| crystal | case | functional | remark | result |
|---|---|---|---|---|
| Pb₂ZrTiO₆(110) [perovskite (100)] with a GaAs(100) overlayer | - | r2SCAN+rVV10 | - | interface separation energy 1.22 J/m2; shortest interatomic distance across the interface 1.88 Å; interfacial dipole 1.07 eV |
| Hf₅Si₃(10-10)/Dy₂O₃(110) interface | - | r2SCAN+rVV10 with HSE06 band edges | this method failed a lab check: a barrier's change between two metals on one substrate; 4f levels left out | Φ_Bn 0.71 eV; Φ_Bp 4.79 eV |
| LaP(100) with a SrNiF₆(10-10) overlayer | - | r2SCAN+rVV10 | - | interface separation energy 3.22 J/m2; shortest interatomic distance across the interface 2.14 Å; interfacial dipole 3.39 eV |
| Pt(111) bonded to zircon-structured HfSiO₄(100) | - | r2SCAN+rVV10 with HSE06 band edges | - | Φ_Bn 3.47 eV |
| TeO₂(101) with a SrSi₆N₈(100) overlayer | - | r2SCAN+rVV10 | - | interface separation energy 1.85 J/m2; shortest interatomic distance across the interface 1.66 Å; interfacial dipole 1.29 eV |
| Pm-3m LaCd(100) on I4/mmm Y2BiO2(001) | - | r2SCAN+rVV10 | - | interface separation energy 2.91 J/m2; shortest interatomic distance across the interface 3.30 Å; Φ(LaCd) − Φ(Y₂BiO₂) -2.30 eV |
| hexagonal MoS₂(0001) with a RuAl(111) overlayer | - | r2SCAN+rVV10 | - | shortest interatomic distance across the interface 2.23 Å; interfacial dipole -0.54 eV |
| AgNbO₃/Na₀.₅K₀.₅TaO₃ on AgNbO₃(001) | - | a dielectric-dependent hybrid + SOC | - | valence-band edge of AgNbO3 above that of Na0.5K0.5TaO3 0.999 eV; calculated bandgap of AgNbO₃ 2.263 eV; calculated bandgap of Na0.5K0.5TaO3 3.977 eV |
| Im-3m Fe(110) on P21/m HfS3(001) | - | r2SCAN+rVV10 | - | shortest interatomic distance across the interface 2.27 Å; interfacial dipole 0.02 eV |
| TiH₂(101) with a WN(10-10) overlayer | - | r2SCAN+rVV10 | - | interface separation energy 2.13 J/m2; shortest interatomic distance across the interface 2.03 Å; Φ(WN) − Φ(TiH₂) 0.98 eV |
| TiN(001)/InP(001) interface with Ge substituted for In | 1.43×10¹⁴ per cm² | hybrid DFT (HSE06) | a nearly equal site gives another shift; an idealized interface; the same calculation in r2SCAN failed its lab check on Si and Ge | energy for In-site substitution in the InP interior with respect to the main interfacial site 0.47 eV; energy with respect to the main interfacial site when substituting for indium in the fourth atomic layer of InP 0.04 eV; solute energy relative to the main interface site (substituted for In, second atomic layer on the InP side) 0.00 eV |
| CuAlTe₂(001)/CdSnAs₂(100) heterostructure, lattice match 2 | - | r2SCAN+rVV10 with HSE06 band edges | not checked against measurements | valence-band edge of CuAlTe₂ above that of CdSnAs₂ 0.12 eV; conduction-band edge of CuAlTe₂ above that of CdSnAs₂ 2.04 eV |